PBEsol ΔSCF on r²SCAN+rVV10 geometries run on SiO2(101) (α-cristobalite, OSiMe3: 2.4 nm⁻², OH: 2.4 nm⁻²), F atom (in a molecule with no bond to the surface; bonded to Cl) of intact adsorbed ClF3, surface coverage 0.61 nm⁻² (remark: not checked against measurements; one of several forms of this termination; at best metastable, as a reacted form is lower; less sure, as electrons probably drifted into a level that the hole pulls down; a charge-transfer final state, so the main line may lie higher) finished: core-level F 1s binding-energy shift (relative to F bonded to Cl in gaseous ClF3, 1.61 Å from its heavy neighbour) = -2.62 eV
hybrid DFT (HSE06) run on HfO2 (Pca21), Mg on Hf's site next to Ti on Hf's site, charge -1, spin 1/2, about C1 symmetry, nucleus: Mg with 7 O at 2.08 to 2.46 Å, part of the defect, 2.08 Å from the atom with the most spin (remark: this charge is never the stable one; the electron may be partly the host's own; the isotropic part lacks core polarization) finished: principal ²⁵Mg hyperfine value (smallest in size) = 2.43 MHz, principal ²⁵Mg hyperfine value (middle in size) = 3.17 MHz, principal ²⁵Mg hyperfine value (largest in size) = 3.19 MHz